Simulation summary

As dangling bond (backed by two Ga and one Al) with added SH near the interface of Al2O3 on As-terminated GaAs(001), 1.0 Å into GaAs from its As-terminated (001) underside, which forms interface 2 with Al2O3 | r²SCAN (remark: one site in one model; the site was built around H, so may be tight; a lower structure may be missing; the passivant also bonds to other atoms; not checked against measurements) | passivation reaction energy (negative if exothermic) exchanging atoms with orthorhombic S8 and H2 molecules (Fermi level at mid-gap of GaAs) 0.02 eV | passivation reaction energy (negative if exothermic) from H2S, releasing 1/2 H2 (Fermi level at mid-gap of GaAs) 0.30 eV